First-principles data

When the reaction Rh(acac)(cod)* → Rh(cod)* + acac* on Rh(211) precovered with 11.2 B per nm² (1.78 nm² cell, acac: acetylacetonate, cod: 1,5-cyclooctadiene) is calculated with optB88-vdW//rev-vdW-DF2 (remark: the same calculation in rev-vdW-DF2 missed its lab check on clean surfaces' barriers), the apparent activation barrier, referenced to the gas-phase reactant is -2.65 eV. We ran RPBE//rev-vdW-DF2 on the elementary step CH3CH2OH* → CH2CH2OH* + H* on CO-covered Ir(111) with 7.8 preadsorbed CO per nm² (simulation cell of 1.03 nm² in the surface plane) (remark: the barrier may be too high, as the path starts above the reactants' lowest state; the layer rearranges into a higher form than its reference, and a lower one may exist) and found that its apparent activation barrier, referenced to the gas-phase reactant is 2.37 eV and its transition-state energy relative to that on the clean surface, both referenced to the gas phase is 1.44 eV.